Calculated properties

Our DFT code (PBE) predicts that the Ir overlayer on Rh(111) at a temperature of 100 °C has a d-band center of -2.27 eV, a minimum site-exchange energy with the second layer of -0.02 eV, an adsorption energy of CO of -1.90 eV, a M–CO stretching frequency of atop CO of 528 cm^-1 and a stretching frequency ν(C–O) for top-site CO of 2048 cm^-1.
VASP (RPBE) predicts that Pt(111) at −1% strain has a d-band center of -2.02 eV, a minimum site-exchange energy with the second layer of 0.00 eV, a height of OH above the scaling line of 0.29 eV, an ORR overpotential of 0.595 V and a η<sub>HER</sub> of 0.18 V.